Calculated properties

α-quartz SiO2 [P3221], B on Si's site next to interstitial Na, charge +1, spin 1/2, about C1 symmetry, nucleus: O with 2 Si at 1.60 to 1.62 Å, 2.5 Å from the atom with the most spin by HSE (remark: not fully relaxed) -> isotropic ¹⁷O HFCC -17.0 MHz, anisotropic ¹⁷O hyperfine coupling constant b (A∥ = a + 2b) -11.1 MHz, ¹⁷O quadrupole coupling constant -4.90 MHz, asymmetry of the EFG tensor 0.16, atomic spin population (Voronoi partitioning) 0.059 electrons, Ns↑ − Ns↓ in the atom's PAW sphere 0.003 electrons
baddeleyite-type hafnia, Mg incorporated on the Hf sublattice complexed with interstitial H, net spin 1 μB at charge -2 and 0 μB at charge -3, in a metastable form at charge -2 by DD-r²SCAN (remark: one charge is never the lowest (negative U); the pair isn't bound at some charges; one vibration describes it poorly; the carrier changes its orbital on the way; the host also self-traps holes; such barriers missed their lab check, and real ones can be far lower) -> classical barrier for hole capture at charge state -3 (configuration-coordinate diagram) 1.71 eV, Marcus barrier for hole capture in charge state -3 0.12 eV
MeCp-precovered Ru(0001) (2.5 ligands/nm²) with adsorbed H2, 1.59 nm² cell by r²SCAN+rVV10//rev-vdW-DF2 (remark: the same calculation in rev-vdW-DF2 missed its lab check on clean surfaces; an adsorbed state may be short-lived) -> energy of adsorption (negative = exothermic) -0.53 eV
AuAl2 [Fm-3m], Sn on Al's site, rich limits set by the pure elements or spontaneous vacancies, ignoring other compounds by r²SCAN (remark: not checked against measurements) -> defect formation energy of dissolved Sn, Au-rich chemical potentials, bulk Sn reference 0.08 eV, defect formation energy of dissolved Sn, Al-rich chemical potentials, bulk Sn reference 0.81 eV
amorphous InGaZnO4 (cooled at 270 K/ps), In atom (bonded to 5 O; 3.35 Å from the defect) (the higher in shift of 2 such) at an O vacancy with one H 4.6 Å away (charge +1; as H on metal; the missing O was bonded to 1 In and 3 Zn; the metals nearest to the vacant site are Zn at 1.9 Å, Zn at 2.3 Å, In at 2.6 Å, Zn at 2.9 Å and Ga at 3.2 Å) by r²SCAN (remark: not checked against measurements; a learned potential made the glass; includes a lasting rearrangement of the glass; without the cell's charged background, about 0.2 eV higher per unit of positive charge; with the core hole its sign may differ) -> initial-state In 1s core-level binding energy shift relative to the In average in the defect-free film -0.09 eV, initial-state chemical shift of the In 1s XPS binding energy from the same atom's defect-free value -0.36 eV
NH2/NH-terminated β-Si3N4(0001) (6.0 NH2 nm⁻², 6.0 NH nm⁻²), reaction N-H* + V(NMe2)4 → N-V(NMe2)3* + HNMe2 (first ligand exchange), 1.50 nm² cell by rev-vdW-DF2//r²SCAN+rVV10 (remark: not checked against measurements; includes a rearrangement after desorption) -> E_des (product) -0.80 eV
diamond cubic silicon, substitutional Te impurity complexed with a substitutional Te impurity, net spin 1 μB at charge +1 and 0 μB at charge 0 by HISS (remark: depends on the cell's size; such barriers missed their lab check, and real ones can be far lower) -> classical barrier for electron capture at charge state +1 (configuration-coordinate diagram) 0.14 eV, ΔEb for e⁻ capture (Marcus), initial charge state +1 0.08 eV